Calculated properties

When monoclinic Al4P2AsSb (space group Cm) is calculated with MACE-MPA-0 (machine-learned potential), the lowest optical phonon at the zone centre (negative if imaginary) is 74.95 cm⁻¹.
We ran MACE-MPA-0+D3(BJ) (machine-learned potential) on W3MoS8 (space group Pmm2) and found that its volume is 18.0 Å³ per atom.
We ran GFN1-xTB (tight binding) on 4H-GeC (biaxially strained by +2% in the (0001) plane) (remark: without LO-TO splitting) and found that its top optical phonon is 675 cm⁻¹.
When orthorhombic Tb11Cr4In9 (space group Cmmm) is calculated with DFT-PBE, the energy of formation is -0.22 eV per atom.
We ran HSE06@PBE on rock salt LiF and found that its calculated smallest direct gap is 11.42 eV. Experiment gives it a band gap of 13.7 eV (single crystal, optical absorption).
We ran DFT-PBE on Sc6FeSb2 (space group P-62m) and found that its density of states within about 0.2 eV of the Fermi level is 0.971 states/eV per atom.
We ran DFT-r2SCAN on rhombohedral SnBiSbSe4 (space group R3m) (uniaxial strain ∥ [0001]: +2%, transverse dimensions constant) and found that its mean distance to the nearest neighbour is 2.836 Å, its shortest distance from Se to its first shell of neighbours is 2.796 Å and its longest distance from Se to its first shell of neighbours is 3.640 Å.
We ran DFT-PBEsol on orthorhombic ordered Zr0.75Hf0.25O2 (space group Pmmm) and found that its volume is 10.8 Å³ per atom.
When rhombohedral NiCoAl2 (space group R3m) is calculated with EAM (force field) (remark: doubtful: it relaxed to a cell whose proportions differ from the given one's by over 8%), the shear modulus (Hill average) is 36.83 GPa, the Young's modulus (Hill average) is 95.41 GPa, the elastic constant C11 is 126.2 GPa, the elastic constant C12 is 50.89 GPa, the elastic constant C13 is 48.00 GPa and the elastic constant C33 is 154.4 GPa.
We ran PET-OMAD-S (machine-learned potential) on trigonal InGa5PAs5 (space group P3m1) and found that its energy of formation is -0.28 eV per atom.
We ran WC on orthorhombic CaZn3O4 (space group Amm2) and found that its lowest optical phonon at the zone centre (negative if imaginary) is 45.06 cm⁻¹.
We ran DFT-PBEsol on monoclinic Mg3Zn2CdO6 (space group Pm) (-2.4% strain applied along the [010] axis) and found that its calculated band gap is 1.07 eV.
When orthorhombic SrBiO2I (space group Cmcm) ((010) plane strained biaxially by +1%, remaining dimensions unchanged) is calculated with SevenNet-0 (machine-learned potential), the energy relative to the unstrained cell is 1.606 meV/atom and the mean in-plane stress, positive in tension is 1.045 GPa.
When rhombohedral CuAlSSe (space group R3m) ((11-20) plane strained biaxially by -2.25%, remaining dimensions unchanged) is calculated with DFT-PBE, the lowest optical phonon at the zone centre (negative if imaginary) is 53.21 cm⁻¹.
When a freestanding sheet of Sn2BiNbO6 (+0.8% in-plane biaxial strain) is calculated with DFT-r2SCAN, the mean distance to the nearest neighbour is 2.073 Å, the height between the outermost atoms is 4.354 Å, the shortest distance from Sn to its first shell of neighbours is 2.161 Å and the longest distance from Sn to its first shell of neighbours is 2.161 Å.
When CdHgPBr (space group Pmm2) (+0.5% uniaxial strain along [010]) is calculated with MACE-MPA-0 (machine-learned potential), the lowest optical phonon at the zone centre (negative if imaginary) is 47.00 cm⁻¹.
When orthorhombic ordered W0.25Mo0.75S2 (space group Pmm2) (biaxially strained by +3% in the (010) plane) is calculated with r²SCAN+rVV10, the mean electron mass is 0.57 electron masses.
We ran DFT-PBE on orthorhombic Fe2PtPd (space group Pmm2) and found that its calculated band gap is 0.00 eV.
We ran DFT-PBE on cubic GeTiO3 and found that its volume is 11.7 Å³ per atom.
When NbWO4 (space group Pmn21) (+3.6% biaxial strain in the (001) plane) is calculated with DFT-PBEsol, the density of states within about 0.4 eV of the Fermi level is 0.477 states/eV per atom.
When triclinic CuMnRh2F12 (space group P-1) is calculated with PET-OMat-S (machine-learned potential) (remark: not the ground state), the volume is 13.0 Å³ per atom.
We ran PET-OMat-S (machine-learned potential) on orthorhombic EuZnSiSe4 (space group Ama2) (biaxially strained by -0.5% in the (010) plane) and found that its volume is 26.3 Å³ per atom.
When a freestanding sheet of MgSn2O3 (+4% uniaxial strain along the shortest lattice vector) is calculated with DFT-PBE, the ionization potential is 4.84 eV.
We ran DFT (LDA) on trigonal ZrGeO4 (space group P321) (at 0.5 GPa) and found that its calculated band gap is 3.82 eV.
We ran RPBE+D3 on trigonal LuGaO3 (space group P3m1) (biaxially strained by -3.6% in the (0001) plane) and found that its volume is 12.7 Å³ per atom.
When trigonal Cd2BiAsS6 (space group P-31m) is calculated with DFT-PBE, the density is 4.506 g/cm³, the mean distance to the nearest neighbour is 2.530 Å, the lattice constant a is 6.624 Å, the lattice constant c is 6.800 Å and the mean distance from the S site to its first shell of neighbours is 2.652 Å.
We ran DFT-PBEsol on monoclinic Ag5CuBi2 (space group Pm) and found that its energy of formation is 0.09 eV per atom.
We ran DFT-HSE06 on a sheet of ZnSn3O4 (on the lattice of CdSn3O4) and found that its calculated smallest direct gap is 3.584 eV.
When trigonal Cd3Hg3SSe5 (space group P3m1) is calculated with DFT-PBE, the calculated band gap is 0.00 eV.
We ran AM05 on RbCl (space group Pm-3m) (+2% biaxial strain in the (111) plane) and found that its calculated band gap is 4.68 eV. In experiments on unstrained RbCl (Fm-3m), the band gap is 8.3 eV.
When InGaSeTe (space group P-6m2) (+1% biaxial strain in the (0001) plane, other dimensions held) is calculated with PBE+D3(BJ) (remark: doubtful: differences from other cells or methods may come from unequal k-meshes, smearings or other settings; without LO-TO splitting), the top optical phonon is 272 cm⁻¹.
We ran PBE+U on hexagonal GeNi4O7 (space group P6_3) and found that its volume is 10.5 Å³ per atom.